First-principles data

Compound & Symmetry & Case & Method & Remark & Result \\
\hline
a-SiO2 slab with 4.1 surface OH per nm² & - & reaction Ru(C6H6)(chd) → Ru(C6H6)* + chd (with further changes of bonds; Ru(C6H6)(chd) = (benzene)(1,3-cyclohexadiene)ruthenium), supercell area of 1.45 nm² & r2SCAN+rVV10 & one patch of a glass that a learned potential made; other bonds change too; the slab has a lower form & Ru-O distance of the bond formed in the reaction, in the product geometry 2.00 Å \\
hydroxylated α-Al2O3(0001) surface with 15.3 bridging OH groups per nm² & - & O atom (in a molecule with no bond to the surface; bonded to H and C; accepting an H bond from O, donating an H bond to O) of intact adsorbed hexafluoroacetylacetone (enol), adsorbed at a surface density of 0.73 × 10¹⁴ per cm² & r2SCAN ΔSCF on r2SCAN+rVV10 geometries & not checked against measurements; at best metastable, as a reacted form is lower; less sure, as electrons probably drifted into a level that the hole pulls down & core-level O 1s binding-energy shift (relative to O bonded to H and C in gaseous Hhfac) -1.20 eV; final-state (screening) part of the O 1s shift (relative to O bonded to H and C in gaseous Hhfac) -1.21 eV \\
neutral Rh atom interacting with a neutral Tl atom in vacuum & - & lowest electronic state found, interaction energy divided by the bare nuclear Coulomb repulsion & scalar-relativistic r2SCAN & not checked against measurements & Coulomb screening function at an internuclear distance of 0.9 Å 0.00804; Coulomb screening function at an internuclear distance of 1 Å 0.00566 \\
zinc-blende SiGe & F-43m & vacancy of Si next to interstitial H, an ordered alloy, charge -2, spin 1/2, about Cs symmetry, nucleus: Ge with 4 Si at 2.41 to 2.43 Å, 4.17 Å from the atom with the most spin, mean of 2 alike & PBEsol on HSE06 geometries & the isotropic part lacks core polarization & a_iso(⁷³Ge) -5.72 MHz; ⁷³Ge dipolar hyperfine constant T (A∥ = a_iso + 2T) -1.45 MHz \\
neutral Ni atom interacting with a neutral Au atom in vacuum & - & energies in the center-of-mass system, classical scattering by the repulsive branch of the lowest state identified & scalar-relativistic r2SCAN & not checked against measurements & σMT(E = 100 eV) 4.42 Å²; σMT(E = 300 eV) 2.85 Å²; σMT(E = 1000 eV) 1.63 Å²; σMT(E = 3000 eV) 0.917 Å² \\
hydroxylated monoclinic HfO2(-111), with 2.3 terminal OH and 2.3 bridging OH per nm² & - & band of the bend of OH bonded to two Hf (the 3rd highest in wavenumber of 4 such; one mode per cell) at the reacting site after the step O-H* + Hf(OMe)4 → O-Hf(OMe)3* + MeOH, 1.3 nm² cell & PBEsol & such values missed their lab check in r2SCAN+rVV10; the product may have lower forms & harm. freq. 943 cm^-1 \\
Nb3B2 & P4/mbm & - & optB88-vdW//rev-vdW-DF2 & not checked against measurements & ΔHf(298 K), harmonic approximation -0.636 eV atom⁻¹ \\
adsorbed SiFI3 on Co/Si-terminated CoSi(100) & - & - & detailed balance with unit sticking on r2SCAN+rVV10//rev-vdW-DF2 & the same calculation in rev-vdW-DF2 missed its lab check on binding energies; the slab's lower magnetic state isn't used & desorption rate constant at 200 °C, log10(k/s⁻¹) -13.9; desorption rate constant at 300 °C, log10(k/s⁻¹) -8.6; desorption rate constant at 400 °C, log10(k/s⁻¹) -4.8 \\
CH2CCCCH2 adsorbed on Co/Si-terminated CoSi2(110) & - & - & r2SCAN+rVV10//rev-vdW-DF2 & the same calculation in rev-vdW-DF2 missed its lab check on binding energies & adsorption free energy in the harmonic approximation at 200 °C and 10 Pa -2.19 eV; adsorption free energy in the harmonic approximation at 300 °C and 10 Pa -1.88 eV; adsorption free energy in the harmonic approximation at 400 °C and 10 Pa -1.56 eV \\
reaction Mo(CH2CHCH2)Cp(CO)* → MoCp(CO)* + CH2CHCH2* on Mo(321) & - & - & harmonic transition-state theory on optB88-vdW//rev-vdW-DF2 & the same calculation in rev-vdW-DF2 missed its lab check on barriers & decadic logarithm of the forward rate coefficient in s⁻¹ at 200 °C 8.8; decadic logarithm of the forward rate coefficient in s⁻¹ at 300 °C 9.6; decadic logarithm of the forward rate coefficient in s⁻¹ at 400 °C 10.2; log10 of the reverse rate constant in s⁻¹ at 300 °C, per site at unit coverages 2.5 \\
HfSiO4 & I41/amd & vacancy of O next to a vacancy of O, in its lowest form at each charge & HSE06 & not checked against measurements & relaxation volume for q = +1, EF at the VBM -3.0 Å^3; relaxation volume at charge +1, Fermi level at the bottom of the conduction band 1.0 Å^3 \\
surface reaction NH(ads) → H(ads) + N(ads) on W(110) & - & - & harmonic transition-state theory on r2SCAN+rVV10//rev-vdW-DF2 & the same calculation in rev-vdW-DF2 missed its lab check on barriers & decadic logarithm of the forward rate coefficient in s⁻¹ at 200 °C 1.3; decadic logarithm of the forward rate coefficient in s⁻¹ at 300 °C 3.4; decadic logarithm of the forward rate coefficient in s⁻¹ at 400 °C 4.9; log10 of the reverse rate constant in s⁻¹ at 300 °C, per site at unit coverages -0.6 \\